First-principles data

## trigonal Sr6Sn2O (P-3m1, #164)
DFT-PBEsol results
bulk modulus B_0: 32 GPa

## trigonal LaYAu2O4 (P-3m1, #164), periodic 1/1 multilayer
MACE-MPA-0 (machine-learned potential) results
bulk modulus B_0: 105 GPa

## rhombohedral TaCoNiAl (R-3m, #166), periodic 2/2 multilayer
DFT-PBEsol results
bulk modulus B_0: 214 GPa

## tetragonal SrCaGe2N2 (P4mm, #99), periodic 1/1 multilayer
DFT-HSE06 results
bulk modulus B_0: 78 GPa